trigonal HfSe2 (P-3m1), (10-10) cleavage, 1T polytype, cleaved between atomic planes 1.08 Å apart, Se-terminated on both sides | rev-vdW-DF2 on rescaled r2SCAN+rVV10 geometries (remark: not checked against measurements) | relaxed work of separation (both faces together, in the 1×1 cell) 1.356 J/m² | rigid work of separation (both faces together, unrelaxed) 1.865 J/m² | peak traction (in rigid separation, estimated at r2SCAN+rVV10's peak opening) 12.7 GPa
cubic Au (Fm-3m), (110) cleavage, cleaved with a step, in-plane cell dimensions 2.92 × 8.25 Å | r2SCAN+rVV10 on r2SCAN geometries (remark: not checked against measurements) | relaxed work of separation (both faces together, for the lowest structure found in r2SCAN) 2.70 J/m²
cubic Ir (Fm-3m), (111) cleavage through a layer of interstitial H, 7.82 H atoms/nm² (1 per 2 primitive surface cells), charge-neutral supercell, cleaved between atomic layers 2.22 Å apart | r2SCAN+rVV10 on r2SCAN geometries (remark: not checked against measurements) | relaxed work of separation (both faces together) 3.88 J/m²
tetragonal ZrO2 (P4_2/nmc), (001) cleavage, tetragonal structure, cut between atomic planes 0.56 Å apart, O-terminated on both sides, reconstructed in a 3.60 × 7.20 Å cell | HSE06 on r2SCAN geometries (remark: not checked against measurements) | relaxed work of separation (both faces together, for the lowest structure found in r2SCAN) 2.46 J/m²
cubic Rh (Fm-3m), (111) cleavage through a layer of substitutional Zn on Rh sites, 4.0 Zn atoms/nm² (1 per 4 primitive surface cells), charge-neutral supercell, cleaved between atomic layers 2.19 Å apart | PBEsol on rescaled r2SCAN geometries (remark: not checked against measurements; may be of another magnetic state) | relaxed work of separation (both faces together) 4.62 J/m²
cubic BP (F-43m), (100) cleavage, d = 1.13 Å between the separated layers, P outer layer on one surface and B on the opposite one, reconstructed over a 3.21 × 6.41 Å lateral cell | r2SCAN (remark: not checked against measurements; may depend on the slab's thickness) | relaxed work of separation (both faces together, for the lowest structure found in r2SCAN) 4.84 J/m²
cubic Mo (Im-3m), (100) cleavage through a layer of substitutional Ag on Mo sites, 2.52 Ag atoms/nm² (1 per 4 primitive surface cells), charge-neutral supercell, cleaved between atomic layers 1.58 Å apart | RPBE on rescaled r2SCAN geometries (remark: not checked against measurements; may be of another magnetic state) | relaxed work of separation (both faces together) 4.83 J/m²
cubic Si (Fd-3m), (310) cleavage, stepped cleavage, 10.18 × 10.18 Å surface cell, γ = 115° | HSE06 on r2SCAN geometries (remark: not checked against measurements) | relaxed work of separation (both faces together, for the lowest structure found in r2SCAN) 3.31 J/m²
HfSi2 (Cmcm), cleavage on the (110) plane, C49 structure, axes c < a < b, cut between atomic planes 0.70 Å apart, with Si outermost on both sides, reconstructed in a cell of 3.64 × 15.05 Å | PBEsol on rescaled r2SCAN geometries (remark: not checked against measurements; may be of another magnetic state; may depend on the slab's thickness; the slab may have begun to change phase, so it may depend on the thickness) | relaxed work of separation (both faces together, for the lowest structure found in r2SCAN) 4.07 J/m²
V (Im-3m), cleavage on the (110) plane, cut between atomic planes 2.11 Å apart | RPBE on rescaled r2SCAN geometries (remark: not checked against measurements; may be of another magnetic state) | relaxed work of separation (both faces together, in the 1×1 cell) 4.52 J/m² | rigid work of separation (both faces together, unrelaxed) 4.66 J/m² | peak traction (in rigid separation, estimated at r2SCAN's peak opening) 27.2 GPa
cubic CeO2 (Fm-3m), (110) cleavage, CaF2 prototype, layer spacing at the cut 1.92 Å, each side ending in a mixed Ce/O plane | HSE06 on r2SCAN geometries (remark: not checked against measurements; may depend on the slab's thickness) | relaxed work of separation (both faces together, in the 1×1 cell) 2.34 J/m²
cubic ZnTe (F-43m), (111) cleavage, stepped cleavage, 8.65 × 8.65 Å surface cell, γ = 60° | r2SCAN (remark: not checked against measurements; may depend on the slab's thickness) | relaxed work of separation (both faces together, for the lowest structure found in r2SCAN) 0.876 J/m²
cubic ZrBaO3 (Pm-3m), (110) cleavage, cubic perovskite structure, cut with steps, lateral supercell 5.95 × 8.41 Å | r2SCAN (remark: not checked against measurements) | relaxed work of separation (both faces together, for the lowest structure found in r2SCAN) 2.70 J/m²
IrSi (Pnma), cleavage on the (001) plane, MnP-type structure, axes b < a < c, cut between atomic planes 0.79 Å apart, with Si outermost on both sides | PBEsol on rescaled r2SCAN geometries (remark: not checked against measurements; may be of another magnetic state) | relaxed work of separation (both faces together, in the 1×1 cell) 4.97 J/m² | rigid work of separation (both faces together, unrelaxed) 5.36 J/m² | peak traction (in rigid separation, estimated at r2SCAN's peak opening) 36.6 GPa
cubic Cu (Fm-3m), (100) cleavage through a layer of substitutional Ge on Cu sites, 3.92 Ge atoms/nm² (1 per 4 primitive surface cells), charge-neutral supercell, cleaved between atomic layers 1.79 Å apart | r2SCAN (remark: not checked against measurements) | relaxed work of separation (both faces together) 3.00 J/m²
tetragonal Pt2Si (I4/mmm), (001) cleavage, cleaved with a step, in-plane cell dimensions 5.58 × 5.58 Å | PBEsol on rescaled r2SCAN geometries (remark: not checked against measurements) | relaxed work of separation (both faces together, for the lowest structure found in r2SCAN) 3.33 J/m²
hexagonal Ti (P6_3/mmc), (11-20) cleavage, cleaved between atomic layers spaced 1.47 Å apart | r2SCAN+rVV10 on r2SCAN geometries (remark: not checked against measurements; a lower magnetic state may have been missed; in r2SCAN the structure is unstable, or nearly so, even before it's strained; r2SCAN probably overstates the clean faces' magnetism) | relaxed work of separation (both faces together, in the 1×1 cell) 4.44 J/m² | rigid work of separation (both faces together, unrelaxed) 4.60 J/m²
tetragonal WSi2 (I4/mmm), (111) cleavage, C11b crystal, decohesion between two silicon planes initially 0.37 Å apart | r2SCAN+rVV10 on r2SCAN geometries (remark: not checked against measurements) | relaxed work of separation (both faces together, in the 1×1 cell) 5.69 J/m² | rigid work of separation (both faces together, unrelaxed) 6.29 J/m² | peak traction (in rigid separation, estimated at r2SCAN's peak opening) 42.5 GPa
Mg (P63/mmc), cleavage on the (11-20) plane, with a stepped cut in a cell of 5.14 × 10.99 Å | r2SCAN+rVV10 on r2SCAN geometries (remark: not checked against measurements) | relaxed work of separation (both faces together, for the lowest structure found in r2SCAN) 1.796 J/m²
hexagonal InP (P6_3mc), (10-10) cleavage, hexagonal wurtzite, split between atomic layers originally 2.41 Å apart, In and P in both surface layers | HSE06 on r2SCAN geometries (remark: not checked against measurements) | relaxed work of separation (both faces together, in the 1×1 cell) 1.199 J/m²
hexagonal Cd (P6_3/mmc), (10-10) cleavage, cleaved between layers 1.71 Å apart, reconstructed surface cell 2.96 × 11.61 Å | PBEsol on rescaled r2SCAN geometries (remark: not checked against measurements; may depend on the slab's thickness) | relaxed work of separation (both faces together, for the lowest structure found in r2SCAN) 1.293 J/m²
orthorhombic TiSi (Pnma), (101) cleavage, FeB prototype, lattice setting b < c < a, cleavage between planes spaced 0.38 Å, both surfaces ending in Ti | r2SCAN (remark: not checked against measurements; r2SCAN probably overstates the clean faces' magnetism) | relaxed work of separation (both faces together, in the 1×1 cell) 4.59 J/m² | rigid work of separation (both faces together, unrelaxed) 5.17 J/m² | peak traction (in rigid separation) 31.8 GPa | opening at the peak traction 0.6 Å | rigid work of separation per broken bond 1.20 eV
Re (P63/mmc), cleavage on the (10-10) plane, cut between atomic planes 1.59 Å apart | RPBE on rescaled r2SCAN geometries (remark: not checked against measurements; in r2SCAN the structure is unstable, or nearly so, even before it's strained) | relaxed work of separation (both faces together, in the 1×1 cell) 5.48 J/m² | rigid work of separation (both faces together, unrelaxed) 5.73 J/m² | peak traction (in rigid separation, estimated at r2SCAN's peak opening) 38.5 GPa
cubic CoSi2 (Fm-3m), (210) cleavage, C1 fluorite lattice, split at a 0.59 Å interlayer gap into cobalt-terminated and silicon-terminated halves | PBEsol on rescaled r2SCAN geometries (remark: not checked against measurements; may be of another magnetic state) | relaxed work of separation (both faces together, in the 1×1 cell) 4.34 J/m² | rigid work of separation (both faces together, unrelaxed) 4.80 J/m² | peak traction (in rigid separation, estimated at r2SCAN's peak opening) 30.5 GPa